{"formula": "rhodium iridium oxide (RhIrO4)", "sg": "No. 65", "case": "(100) face, 6.4 Å thick film", "xc": "SevenNet-0 (machine-learned potential)", "surface energy [J m-2]": 1.00}